## the gas-phase insertion SiHCl3 + SiCl2 → SiHCl2SiCl3
transition-state theory with Eckart tunneling on PW6B95-D3(BJ)//ωB97X-D3(BJ) results
remark: the same calculation in ωB97M-V missed its lab check on rates; may be far slower at low pressure
decadic logarithm of the reaction rate constant in cm³ per molecule per second at 100 °C in the high-pressure limit: -20.7
decadic logarithm of the reaction rate constant in cm³ per molecule per second at 200 °C in the high-pressure limit: -19.5
decadic logarithm of the reaction rate constant in cm³ per molecule per second at 300 °C in the high-pressure limit: -18.7
decadic logarithm of the reaction rate constant in cm³ per molecule per second at 400 °C in the high-pressure limit: -18.1

## the product complex of the gas-phase reaction SiCl(CH3)3 + Si(O)(OSiH3)3 → SiCl(CH2)(CH3)2 + Si(OH)(OSiH3)3, doublet; second reactant: a molecular model of a non-bridging oxygen, which is an Si-O radical; surface modeled: silica
PBE0-D3(BJ)//ωB97X-D3(BJ) results
remark: not checked against measurements
enthalpy relative to the separated reactants at 298 K: -110.6 kJ mol⁻¹

## RhAl [Pm-3m, no. 221], freestanding [100]-oriented nanowire, 0.82 nm in diameter,, 12 atoms per repeat, as Al6Rh6, 300 K, current along the wire
PBEsol on rescaled r2SCAN geometries results
remark: not checked against measurements
ballistic Landauer conductance: 5.95 G₀
ballistic conductance per unit cross-sectional area: 0.870 ×10¹⁵ S/m²
conductance per unit cross section relative to bulk in the ballistic limit: 1.80
CRTA conductivity divided by the bulk value at identical τ: 1.43

## rutile TiO2, Mo_Ti
HSE results
emission linewidth at 300 K for hole capture by the +1 charge state: 0.71 eV

## non-crystalline HfO2 with 6.7 surface OH groups per square nanometer, reaction O-H* + HfI4 → O-HfI3* + HI at a full inhibitor layer of bis(dimethylamino)dimethylsilane (bound by SiMe2(NMe2)2 + H* → SiC4H12N* + C2H7N; 1.7 per nm²), less one molecule per cell,, 1.19 nm² cell, gas at 10 Pa
transition-state theory on r2SCAN+rVV10 results
remark: not checked against measurements; from a constrained structure, not a true saddle; one patch of a glass that a learned potential made; other bonds change too; the top may be a constrained point on the way into the layer; with estimated vibrations
log10(r_net / s⁻¹) per site at 150 °C, competing reactions neglected: 4.0
log10(r_net / s⁻¹) per site at 250 °C, competing reactions neglected: 3.9
log10(r_net / s⁻¹) per site at 350 °C, competing reactions neglected: 3.9

## gaseous IrCp(CO)(py), py: pyridine
PBE0-D3(BJ) results
permanent electric dipole moment: 4.82 D
highest occupied molecular orbital eigenvalue, ε_HOMO: -4.66 eV
calculated HOMO/LUMO gap, ΔEH-L: 3.06 eV
vibrational zero-point energy: 483.2 kJ mol⁻¹
molar entropy under standard conditions of pressure, 298 K: 473 J/(mol K)
harmonic wavenumber of the most intense infrared absorption: 2028 cm^-1

## wurtzite AlN with Ca on 25% of the cation sites and Si on 25% of the cation sites, stress-free, one quasi-random Al24Ca12Si12N48 cell, lowest unconstrained path found for polarization reversal in 48 formula units
r2SCAN+rVV10 results
remark: not checked against measurements; the path passes a structure below both polar states
activation barrier for ferroelectric switching: 27.0 meV per formula unit

## pristine (110) facet of W, ordered monolayer of the phosphonic acid C8H19O3P (R-PO(OH)2 → RPO3* + H2, R = octyl)
rev-vdW-DF2 results
remark: not checked against measurements; a small difference, which magnifies errors
reaction energy per additional molecule as coverage goes from 3.54 to 4.04 nm⁻² (negative if favourable): -4.2 eV
reaction energy per additional molecule as coverage goes from 4.04 to 4.72 nm⁻² (negative if favourable): -4.4 eV

## the aqueous cleavage of the Si-O bond of Si(CH3)3-OCH2CH3 by water, 3 further explicit waters, in pure water, direct path with no adduct
DLPNO-CCSD(T)/CBS//B3LYP-D4 plus ωB97M-V/SMD solvation results
remark: this method missed its lab check
G_rel of the reactant complex (RC) at 25 °C, with the infinitely separated reactants set to zero: 22.1 kJ mol⁻¹
Gibbs free energy of the transition state (Si–O formation, Si–O cleavage and 4 H transfers) relative to the separated reactants at 25 °C: 160.0 kJ mol⁻¹
G_rel of the product complex (25 °C, reference: infinitely separated reactants): 17.0 kJ mol⁻¹

## the gas-phase dissociative ionization e⁻ + Mo(SiMe3)F5 → MoF5⁺ + SiMe3 + 2 e⁻
B2GP-PLYP-D3(BJ)//ωB97X-D3(BJ) results
remark: not checked against measurements; the neutral has a lower form
thermochemical threshold at 0 K: 11.52 eV

## gaseous GaH2(NH2), name: amidodihydridogallium
binary-encounter-Bethe (BEB) theory on Hartree-Fock orbitals with an ωB97M-V threshold results
remark: not checked against measurements
rate coefficient for ionization by electron impact (Maxwell–Boltzmann distribution, k_BT_e = 2 eV): 1.8e-16 m³/s
rate coefficient for ionization by electron impact (Maxwell–Boltzmann distribution, k_BT_e = 3 eV): 1.5e-15 m³/s
rate coefficient for ionization by electron impact (Maxwell–Boltzmann distribution, k_BT_e = 5 eV): 9.2e-15 m³/s
rate coefficient for ionization by electron impact (Maxwell–Boltzmann distribution, k_BT_e = 10 eV): 4.6e-14 m³/s

## stack of fcc copper (111) topped by C49-phase HfSi2 (001), listed from the bottom up, matched at 19:4 surface cells, strained by up to 1.9%, each crystal's close-packed rows turned from the last one's by 1°
r2SCAN + Landauer transport results
remark: this method missed its lab check on sharp joins of pure metals; an idealized interface; may not be converged
areal resistance: 5.27 fΩ m²
mean reflection coefficient for electrons arriving from the bottom Cu layer: 87.2 %
mean electron reflection probability for incidence from the upper HfSi2: 64.0 %
area-normalised Landauer conductance, G/A: 0.1435 ×10¹⁵ S/m²